Calculated properties

Fe16ZrHf3Sc4(221) surface [Cmm2]; DFT-r2SCAN; surface energy: 2.5 J/m²
AlTe [P-6m2]; HSE06+D3; net magnetic moment: 0.0 μB per atom
Al4Ge3Sb4SiO24 [Pmm2]; r2SCAN+rVV10; shear modulus: 145 GPa; Young's modulus: 363 GPa
Pt9As8(331) surface [Fm-3m]; r2SCAN+rVV10; surface energy: 1.2 J/m²
GaPtSe(100) surface [P2_13]; DFT-r2SCAN; adsorption energy of H by r2SCAN: -0.12 eV
Zn6Ba5Li5K7GeF36 [Cm]; DFT-r2SCAN; volume: 13 Å³ per atom
Y3CsSb2Te2 [R-3m]; r2SCAN+rVV10; density: 5.48 g/cm³; energy above competing phases: 10 meV/atom; cohesive energy: 4.58 eV/atom
W3Ti(221) surface [Fm-3m]; DFT-r2SCAN; surface energy: 3.3 J/m²
Ni7YO12(310) surface [Im-3]; DFT-r2SCAN; surface energy: 1.6 J/m²
AlRe5WV3(100) surface [I4/mmm]; DFT-r2SCAN; surface energy: 3.3 J/m²
Ga9Cu3O16 [P-1]; r2SCAN+U+rVV10; shear modulus: 68 GPa; Young's modulus: 182 GPa
W(N3)6 [P-3]; r2SCAN+rVV10; volume: 14 Å³ per atom
Ba2In2O5 [Ima2]; DFT-r2SCAN; density: 6.33 g/cm³; energy above competing phases: 1 meV/atom; cohesive energy: 4.88 eV/atom
CsSb2O4(PO4) [C2/m]; DFT-r2SCAN; electronic permittivity by r2SCAN: 2.87
Sc3O4F [Pnma]; DFT-r2SCAN; volume: 13 Å³ per atom
FeCaSr2Si4O12 [C2]; DFT-r2SCAN; volume: 12 Å³ per atom
MgFe5V6O24 [P-1], element: O, u: Fe 1.5; r2SCAN+U with 1.5 eV on Fe; energy of a vacancy of O in a face: 0.31 eV
Ba2BiScO6 [Fm-3m]; DFT-PBEsol; volume: 15 Å³ per atom
GaRhTi6 [F4_132]; DFT-r2SCAN; volume: 16 Å³ per atom
ZnCdO2 [P3m1]; DFT-r2SCAN; shear modulus: 25 GPa; Young's modulus: 70 GPa
PdBa2Ge3 [P6/mmm], element: Pd; DFT-r2SCAN; surface energy of the lowest termination of the easiest face: 0.57 J/m²; work function of the lowest termination of the easiest face: 2.60 eV; share of Pd in the easiest face as seen from above: 8 %
WTeO6 [R-3]; DFT-r2SCAN; formation energy: -1.6 eV per atom
GeSi11C12(010) surface [Pm]; r2SCAN+rVV10; semilocal electron affinity: 3.41 eV; semilocal ionisation energy: 5.92 eV
Sr2GeO4 [Fd-3m]; DFT-r2SCAN; volume: 15 Å³ per atom